Calculated properties

an optimally tuned hybrid (PBE-based) gives Bi1 La12 Nb3 O28 in #6 an optimally tuned short-range exact-exchange fraction of 24.7 % and a spread of the Wannier function used for tuning of 1.57 Å². DFT-r2SCAN predicts that Cl12 K1 Nb2 Y1 in #124 has a r2SCAN electronic dielectric constant of 3.62.